Calculated properties

## InAl<sub>4</sub>N<sub>2</sub>P<sub>3</sub> (11-20) (No. 160), 7.3 Å thick
DFT-LDA results
ionization energy: 5.5 eV

## Al<sub>2</sub>GeTe (110) (No. 122), 19.0 Å thick
DFT (r2SCAN) results
ionization energy: 5.0 eV